Calculated properties

r²SCAN+rVV10 predicts that Al/Ru(0001) (single adatom, 1 ML H in fcc hollows) (remark: this method missed its lab check on metal adatoms) has a ΔE_ads from the free atom (negative = exothermic) of -3.011 eV.
r²SCAN+rVV10 gives a phosphorus adatom on copper (100) (remark: not checked against measurements) a ΔE_ads from the free atom (negative = exothermic) of -4.741 eV.
RPBE gives a single Cu adatom on the Mo(110) surface whose outermost layer is one-quarter Pt (remark: the same calculation in r2SCAN+rVV10 missed its lab check on metal adatoms; the added element's arrangement is assumed) a ΔE_ads from the free atom (negative = exothermic) of -2.899 eV.
RPBE gives a platinum adatom on tungsten (110) (remark: the same calculation in r2SCAN+rVV10 missed its lab check on metal adatoms) a ΔE_ads from the free atom (negative = exothermic) of -5.943 eV.